Ca substituting for Al at the (01-12) twin boundary in corundum Al2O3, charge -1, one solute atom per 0.98 nm² by DD-PBE0 (remark: not checked against measurements; no finite-size charge correction) -> energy change on moving the solute from a substitutional site in bulk Al<sub>2</sub>O<sub>3</sub> to the most stable segregation site -1.18 eV